ZnCo2Cl6 in C2/c by r²SCAN+U+rVV10 => largest local spin moment inside an integration sphere 2.59 μ_B, energy change from the most favourable altermagnetic order to the most favourable competing order -0.2 meV per magnetic atom
CaZrFe2Si2C in Cm by DFT-r2SCAN => largest local spin moment inside an integration sphere 1.50 μ_B
V2PdPt in P4/mmm by DFT-r2SCAN => largest local spin moment inside an integration sphere 1.23 μ_B, splitting between spin-up and spin-down bands averaged over the top 1 eV of filled states 0.075 eV, average spin splitting within 1 eV above the conduction band minimum 0.081 eV, maximum current spin polarization 9 %, energy change from the most favourable altermagnetic order to the most favourable competing order 11 meV per magnetic atom
Mn5Al in Cmmm by DFT-r2SCAN => largest local spin moment inside an integration sphere 3.82 μ_B